{"compound": "alpha-Al2O3", "space_group": "R-3c", "system": "Ca on Al's site next to interstitial Cu, charge +1, spin 1/2, about C1 symmetry, nucleus: Cu with 6 O at 1.86 to 2.03 Å and 2 Al at 2.23 to 2.27 Å, part of the defect and with the most spin", "method": "DFT-HSE06", "remark": "transition-metal guests' couplings missed their lab check; much of the isotropic part may be the PAW potential's error; the orbital term is left out, and may be large", "isotropic hyperfine coupling constant a_iso for ⁶³Cu [MHz]": -200}
{"compound": "non-crystalline In–Ga–Zn oxide with [In]:[Ga]:[Zn] = 10:1:1", "system": "O atom (bonded to 2 In and 1 Zn; 3.67 Å from the defect) at interstitial H (charge -1; as a hydroxyl; nearest metals In at 2.6 Å, In at 2.6 Å, In at 2.8 Å, In at 2.9 Å and Zn at 2.9 Å)", "method": "DFT-r2SCAN", "remark": "such values missed their lab check; a learned potential made the glass; metals trap two of the electrons, and in HSE06 such forms are almost never as stable as charge +1; includes a lasting rearrangement of the glass", "C_Q (e²qQ/h) of ¹⁷O [MHz]": 3.13, "ηQ": 0.77}